DD-r2SCANH run on ordered Mg0.5Cd0.5S0.25Te0.75 (Cm, No. 8), -2.4% biaxial strain in the (001) plane finished: calculated smallest direct gap = 2.534 eV
rev-vdW-DF2 run on VNO (I41md, No. 109), on the lattice of NbNO finished: calculated smallest direct gap = 0.639 eV
DFT-HSE06 run on ordered In0.5Al0.5N (R-3m, No. 166), +1.6% biaxial strain in the (11-20) plane, other dimensions held finished: calculated smallest direct gap = 3.165 eV; vs experimental value: In0.5Al0.5N (alloy, wurtzite, P63mc): optical gap = 2.56 eV (film, sputtered on sapphire, degenerate n-type 10^20-10^21 cm-3, Burstein-Moss shifted)
DFT-HSE06 run on AlAgSiO4 (I-4, No. 82) finished: calculated smallest direct gap = 4.631 eV
DFT-HSE06 run on ordered Cs0.5Na0.5InBr2 (P2/m, No. 10) finished: calculated smallest direct gap = 2.919 eV, directionally averaged hole effective mass (harmonic mean) = 1.074 m0, isotropic shear modulus μ (Hill approximation) = 5.42 GPa, VRH Young's modulus = 14.34 GPa, Poisson's ratio νH in the Hill approximation = 0.324, longitudinal wave velocity of the polycrystalline aggregate = 2.346 km/s
mBEEF run on ordered Ge0.25Si0.75 (P3m1, No. 156), +1.2% biaxial strain in the (0001) plane finished: calculated smallest direct gap = 1.016 eV
TM run on ZrBi2SrO6 (R3, No. 146), at 4 GPa finished: calculated smallest direct gap = 3.026 eV
DFT-PBEsol run on GaCsH4 (F-43m, No. 216) finished: calculated smallest direct gap = 4.554 eV
DD-RSH-CAM run on ScInN2 (R3m), -0.5% biaxial strain in the (0001) plane finished: calculated smallest direct gap = 2.412 eV
GLLB-SC run on indium sulphide (Imm2, No. 44) finished: calculated smallest direct gap = 2.269 eV; vs experimental value: In2S3 (β, I41/amd): smallest direct gap = 2.03 eV (300 K, optical)
DFT-HSE06 run on ScYRb2Se4 (P2/m, No. 10) finished: calculated smallest direct gap = 2.554 eV
N12-SX run on ordered Sn0.5Ge0.5Se2 (C2/m, No. 12), +1.5% biaxial strain in the (100) plane finished: calculated smallest direct gap = 0.985 eV
LAK run on Ge3S2Se4 (P-3m1, No. 164) (remark: doubtful: the gap is so narrow that the bands may be crossed or inverted) finished: calculated smallest direct gap = 0.705 eV
DD-RSH-CAM run on MoScN3 (Ama2, No. 40), +3% biaxial strain in the (100) plane finished: calculated smallest direct gap = 2.482 eV
DFT-PBEsol run on ordered CsSrSb0.5As0.5 (P4mm, No. 99) finished: calculated smallest direct gap = 1.206 eV
DFT-HSE06 run on ordered Mg0.75Zn0.25O (Pm-3m, No. 221), -4.5% uniaxial strain along [111] finished: calculated smallest direct gap = 5.256 eV